First-principles data

film of cubic SrO (100) on trigonal Cs2PtC2 (10-10) | r2SCAN+rVV10 with HSE06 band edges | valence band offset (SrO relative to Cs2PtC2) -2.25 eV | conduction band offset (SrO relative to Cs2PtC2) 1.01 eV